Computed values

r2SCAN+rVV10 run on SbAsTe3 [C2/m] finished: bulk modulus = 25 GPa
r2SCAN+rVV10 run on Cs2CdO2 [I4/mmm] finished: bulk modulus = 28 GPa
r2SCAN run on VW4Bi [P4/nmm] finished: bulk modulus = 100 GPa
r2SCAN run on BaLaO [P4/nmm] finished: bulk modulus = 22 GPa
r2SCAN+D4 run on Au5Bi2Sb4 [P-3m1] finished: bulk modulus = 78 GPa
r2SCAN run on BaSrRhTaO6 [F-43m] finished: bulk modulus = 184 GPa
r2SCAN run on K2Sb4O11 [R-3c] finished: bulk modulus = 167 GPa
r2SCAN run on Mg7Be16N15 [C2/m] finished: bulk modulus = 191 GPa